MgIn2Se3S [P1, #1]
functional: r²SCAN
hole effective mass (harmonic mean over directions): 0.469 mₑ
largest normal-mode wavenumber at the simulation cell's Brillouin-zone center: 328.1 1/cm
mixing energy relative to MgIn2Se4 and MgIn2S4 in the I-4 structure: 1.936 meV per atom

Al2NP [Pmc21, #26]
functional: mBJ
hole effective mass (harmonic mean over directions): 0.510 mₑ

NaLi2BN2 [I4/mmm]
functional: HLE17
remark: doubtful
hole effective mass (harmonic mean over directions): 1.313 mₑ

ordered PbZnSe1.5Te0.5 [C2, #5]
functional: r²SCAN
remark: doubtful
hole effective mass (harmonic mean over directions): 0.594 mₑ

Li2PbCl4 [C2/m]
functional: r²SCAN
hole effective mass (harmonic mean over directions): 1.474 mₑ

Zn2HfSiO6 [R3, #146]
functional: DFT-LDA
hole effective mass (harmonic mean over directions): 2.891 mₑ

Al4SeS3Cl4 [P3m1, #156]
functional: r2SCAN+D3(BJ)
remark: doubtful
hole effective mass (harmonic mean over directions): 1.373 mₑ

NaCa2SbO [P4/mmm]
functional: SOGGA
hole effective mass (harmonic mean over directions): 0.130 mₑ
G_Hill: 45.54 GPa
isotropic Young's modulus in the Voigt–Reuss–Hill (VRH) scheme: 108.0 GPa
C11: 117.8 GPa
C12: 36.75 GPa